Formula; Symmetry; Case; Method; Remark; Result
tetragonal CaMnAlIn2; P4/mmm; lattice parameters set to BaMnAlIn2 values; HSE; doubtful; "density of states within about 0.2 eV of the Fermi level 0.327 states/eV per atom; largest spin moment on one atom 2.798 μB"
trigonal Ir3Si2; P-3m1; (0001) biaxial strain, ε = +1%; DFT-LDA; -; "density of states within about 0.2 eV of the Fermi level 0.203 states/eV per atom; energy relative to the unstrained cell 3.032 meV/atom; mean in-plane stress, positive in tension 3.594 GPa"